Simulation summary

Task: estimate the r²SCAN result for tetragonal FeAgO$_4$ (I4$_1$/a, No. 88).
Answer: density 5.443 g/cm^3, average nearest-neighbor distance ⟨d$_{NN}$⟩ 1.754 Å, unit-cell edge length a 4.842 Å and mean interatomic distance between iron and its 4 nearest neighbouring atoms 1.642 Å

Q: What does PBEsol+DMFT give for Ru2Ir3Zn (P4/mmm)?
A: The largest long-lived d-shell local moment in the paramagnetic state is 0.102 μ_B, the instantaneous d-shell moment (maximum over sites) is 1.576 μ_B and the quasi-particle mass in units of the bare band mass is 1.092.

Q: What does r²SCAN give for the Pb$_{\mathrm{Si}}$ defect (site 8 of 9) in monoclinic ordered Sn$_{0.375}$Ge$_{0.0625}$Si$_{0.5625}$ (Cm, No. 8) (1 in 27)?
A: The unit-cell edge length a is 7.234 Å, the lattice parameter b is 4.177 Å, the unit-cell parameter c is 27.49 Å, the mean dopant-site bond length (CN = 4) is 2.701 Å and the lattice volume change on a per-atom basis is 1.449 %.

Q: What does r²SCAN give for HfZrCu2Sn4 (P4mm)?
A: The unit-cell edge length a is 4.159 Å and the unit-cell parameter c is 9.198 Å.

Q: What does PET-OMAD-S (machine-learned potential) give for monoclinic CdAl$_4$SbAs$_2$PSe (Pm, No. 6)?
A: The cell volume per atom is 24.3 A^3/atom.

Q: What does HSEsol+SOC give for the (100) surface of BaInP (P4/nmm) (11.3 Å film)?
A: The theoretical bandgap is 0.00 eV.

Q: What does r2SCAN+rVV10 give for Re substituting for Pt in 1T-PtS2 (P-3m1) (1 in 9)?
A: The substitution energy E$_{sub}$ is 0.94 eV.

Q: What does r²SCAN give for the tetragonal Nb$_4$AlB (101) surface (P4/mcc, No. 124) (3.9 Å film)?
A: The DOS within ~0.2 eV of E$_F$ is 0.720 states/eV per atom.